[PET-OMat-S (machine-learned potential)] indium gallium aluminum arsenide In2Ga2AlAs5 (space group Cm, No. 8) (remark: without LO-TO splitting): ω_max(Γ) = 336 cm-1
[r2SCAN+rVV10] Mo3S4SeTe (space group Cm, No. 8), sheet, 2-layer stack (remark: doubtful): ionization potential (IP) = 4.9 eV